First-principles data

## orthorhombic-phase Hf0.5Zr0.5O2 layer contacted on both sides by tungsten (001), Zr atom (bonded to 5 O at 2.11 to 2.31 Å and 1 W at 3.58 Å; 2.1 Å into the orthorhombic Hf0.5Zr0.5O2 from the electrode's outer plane that the polarization points away from) in a stack
r2SCAN ΔSCF results
remark: atoms' shifts narrowly missed their lab check; one small model of the interface; a final state screened by an electron from the metal, up to 1 eV under the poorly screened one; the oxide's binding energies are probably too high
Zr 3d binding energy relative to gas-phase ZrF4 (solid referenced to the Fermi level, gas to the vacuum level): -10.24 eV